Calculations on MgSn in Pm-3m, No. 221 (on the lattice of InSn) with PBEsol yield a D(E) averaged from about 0.2 eV below to about 0.2 eV above EF of 0.507 states/eV per atom, a Drude plasma energy ħω_p averaged over directions of 9.438 eV and a directionally averaged resistivity–mean free path product of 7.525 10⁻¹⁶ Ω m².

With HSE06, we obtain for Ba2Sr3Pd in Immm, No. 71 (-2.4% biaxial strain in the (001) plane) a D(E) averaged from about 0.2 eV below to about 0.2 eV above EF of 0.764 states/eV per atom, an energy relative to the unstrained structure of 5.941 meV per atom and an average of the two in-plane principal stresses (tension taken as positive) of -0.781 GPa.

With OFR2, we obtain for BaLu2As2 in I4/mmm, No. 139 a D(E) averaged from about 0.2 eV below to about 0.2 eV above EF of 0.850 states/eV per atom.

With WC, we obtain for PdSb2 (palladium diantimonide) in Pnnm, No. 58 (+1.2% uniaxial strain along [010]) a D(E) averaged from about 0.2 eV below to about 0.2 eV above EF of 0.400 states/eV per atom, an energy relative to the unstrained structure of 1.541 meV per atom and a uniaxial tensile stress (negative in compression) of 1.544 GPa.

With optB88-vdW, we obtain for TaWSiC3 in P3m1, No. 156 a D(E) averaged from about 0.2 eV below to about 0.2 eV above EF of 0.397 states/eV per atom.

With LDA, we obtain for HgSn2ZnTe4 in C2/m, No. 12 a D(E) averaged from about 0.2 eV below to about 0.2 eV above EF of 0.399 states/eV per atom.

With PBEsol, we obtain for famatinite Cu3SbS4 (+1.6% biaxial strain in the (100) plane) a D(E) averaged from about 0.2 eV below to about 0.2 eV above EF of 0.281 states/eV per atom, an energy relative to the unstrained structure of 2.456 meV per atom and an average of the two in-plane principal stresses (tension taken as positive) of 1.280 GPa.

Calculations on AlB2 (aluminum diboride) in P6/mmm, No. 191 (-1.2% uniaxial strain along [11-20]) with r²SCAN yield a D(E) averaged from about 0.2 eV below to about 0.2 eV above EF of 0.116 states/eV per atom, an energy relative to the unstrained structure of 2.431 meV per atom and a uniaxial tensile stress (negative in compression) of -7.590 GPa.

With HSE06, we obtain for CrB-type scandium monosilicide a D(E) averaged from about 0.2 eV below to about 0.2 eV above EF of 0.404 states/eV per atom and a mean Fermi velocity ⟨vF⟩ of 5.657 10⁵ m/s.

Calculations on ScCu4Cd in F-43m (-1.2% biaxial strain in the (110) plane) with r²SCAN yield a D(E) averaged from about 0.2 eV below to about 0.2 eV above EF of 0.469 states/eV per atom, an energy relative to the unstrained structure of 3.076 meV per atom and an average of the two in-plane principal stresses (tension taken as positive) of -2.937 GPa.

Calculations on Cd2OTe in I-42d, No. 122 (+3% biaxial strain in the (001) plane) with optB88-vdW yield a D(E) averaged from about 0.2 eV below to about 0.2 eV above EF of 0.176 states/eV per atom.

With r²SCAN, we obtain for C49 hafnium disilicide (at 4 GPa) a D(E) averaged from about 0.2 eV below to about 0.2 eV above EF of 0.207 states/eV per atom.

With PBEsol, we obtain for NbIrCo2 in P4/mmm, No. 123 (-1.6% biaxial strain in the (110) plane) a D(E) averaged from about 0.2 eV below to about 0.2 eV above EF of 0.820 states/eV per atom, a mean Fermi velocity ⟨vF⟩ of 3.231 10⁵ m/s, a Drude plasma energy ħω_p averaged over directions of 4.834 eV, a directionally averaged resistivity–mean free path product of 9.142 10⁻¹⁶ Ω m², an energy relative to the unstrained structure of 12.17 meV per atom and an average of the two in-plane principal stresses (tension taken as positive) of -9.698 GPa.

With optB86b-vdW, we obtain for AuGaSSe in Cm, No. 8 a D(E) averaged from about 0.2 eV below to about 0.2 eV above EF of 0.245 states/eV per atom.

Calculations on Ti3MoIr2 in Cmmm with BLYP yield a D(E) averaged from about 0.2 eV below to about 0.2 eV above EF of 0.483 states/eV per atom.

Calculations on YTiO in P4/nmm (on the lattice of ScTiO) with r²SCAN yield a D(E) averaged from about 0.2 eV below to about 0.2 eV above EF of 0.774 states/eV per atom.

With r2SCAN+rVV10, we obtain for W2RuN in P-6m2, No. 187 a D(E) averaged from about 0.2 eV below to about 0.2 eV above EF of 0.478 states/eV per atom, a mean Fermi velocity ⟨vF⟩ of 4.158 10⁵ m/s, a Drude plasma energy ħω_p averaged over directions of 4.914 eV, an in-plane Drude plasma frequency of 5.144 eV, a Drude ħω_p (c-axis component) of 4.418 eV and a directionally averaged resistivity–mean free path product of 10.94 10⁻¹⁶ Ω m².

With LDA, we obtain for Ti2LiAl3 in Cmmm, No. 65 (on the lattice of Ti2ZnAl3) a D(E) averaged from about 0.2 eV below to about 0.2 eV above EF of 0.537 states/eV per atom.

With HSE06, we obtain for MgScS2 in R-3m a D(E) averaged from about 0.2 eV below to about 0.2 eV above EF of 0.333 states/eV per atom, a mean Fermi velocity ⟨vF⟩ of 5.766 10⁵ m/s, a G_VRH of 59.02 GPa, an E_VRH of 145.8 GPa, a single-crystal elastic constant C11 of 169.2 GPa and a single-crystal elastic constant C12 of 49.84 GPa.

With WC, we obtain for V4FeW3 in Im-3m (+5.4% shear strain between [110] and [001]) a D(E) averaged from about 0.2 eV below to about 0.2 eV above EF of 0.546 states/eV per atom, an energy relative to the unstrained structure of 11.05 meV per atom and a τ of 4.976 GPa.

With HSE06, we obtain for AgGaSn2 in P4/mmm, No. 123 a D(E) averaged from about 0.2 eV below to about 0.2 eV above EF of 0.296 states/eV per atom.

With rVV10, we obtain for Bi2Ga2STe5 in R3m a D(E) averaged from about 0.2 eV below to about 0.2 eV above EF of 0.317 states/eV per atom.

With BEEF-vdW, we obtain for RuSn2 in I4/mcm, No. 140 (+2% biaxial strain in the (110) plane) a D(E) averaged from about 0.2 eV below to about 0.2 eV above EF of 0.693 states/eV per atom, an energy relative to the unstrained structure of 9.391 meV per atom and an average of the two in-plane principal stresses (tension taken as positive) of 3.588 GPa.

Calculations on Ir2Cu5 in C2/m, No. 12 with HISS yield a D(E) averaged from about 0.2 eV below to about 0.2 eV above EF of 0.397 states/eV per atom.